Calculated properties

Compound; Symmetry; Case; Functional; Result
trigonal ScLuAl2O6; P-3m1; -; PBEsol; K0 199 GPa
orthorhombic MgZn5S6; C222; uniaxial [001] strain of -3%; r2SCAN; V/N 20 Å3/atom